Computed values

We ran optB88-vdW on rev-vdW-DF2 geometries on an ordered monolayer of the sulfonic acid C18H38O3S (R-SO3H → RSO3* + ½ H2, R = octadecyl) on bare Cu(111) substrate (4.55 molecules per nm², 1 per cell) (remark: this kind of calculation missed its lab check; such changes were mostly too negative; noisy by about 0.05 eV) and found that its Φ<sub>coated</sub> − Φ<sub>uncoated</sub> is -1.45 eV.